Calculated properties

At the HSE06 level, interstitial H in baddeleyite (ZrO2) (charge state +1) shows a spring constant along the line from hydrogen to the 4th closest oxygen atom of -0.6 eV/Å².